Simulation summary

stibnite Sb2S3 (Pnma); LDA; directionally averaged hole effective mass (harmonic mean): 0.705 m₀
Cs1 Te2 Ti1 (C2/c); SCAN+rVV10 (remark: doubtful); directionally averaged hole effective mass (harmonic mean): 4.158 m₀